First-principles data

Ge2SnF8 (C2/m), substitutional oxygen on the fluorine site (site 3 of 3), 1 in every 24 substituted by rVV10 → total spin magnetic moment of the cell 1 μB